| compound | space group | case | functional | lattice thermal conductivity in its best direction at 600 K by the Boltzmann equation in r2SCAN [W/(m K)] | lattice thermal conductivity in its worst direction at 600 K by the Boltzmann equation in r2SCAN [W/(m K)] | ratio of the best direction's lattice thermal conductivity to the worst's at 600 K by the Boltzmann equation in r2SCAN | mean lattice thermal conductivity with one isotope of each element at 600 K by the Boltzmann equation in r2SCAN [W/(m K)] | mean width of the phonons, as a share of their frequency, at 600 K by the Boltzmann equation in r2SCAN [%] | share of the lattice thermal conductivity that is tunnelling between modes at 600 K by the Boltzmann equation in r2SCAN [%] |
|---|---|---|---|---|---|---|---|---|---|
| BeTiO3 | #161 | temperature: 600 | DFT-r2SCAN | 4.08 | 3.80 | 1.07 | 3.99 | 7.9 | 34 |